Compound & Space group & Case & Functional & Remark & Density of states within about 0.4 eV of the Fermi energy [states/eV per atom] \\
\hline
TaWMo3P5 & P3m1 & B substituting for P (site 4 of 5), 1 in 20 & LAK & - & 0.340 \\
PbSi3C3Sn & - & neutral C vacancy (site 1 of 3) in a sheet, 32-atom cell & PBE & doubtful & 0.112 \\
titanium monosilicide & Cmmm & neutral V_{Si} defect, periodic cell with 32 atoms & PBEsol & - & 0.670 \\
Al7Ga & Cmmm & - & PBEsol & - & 0.389 \\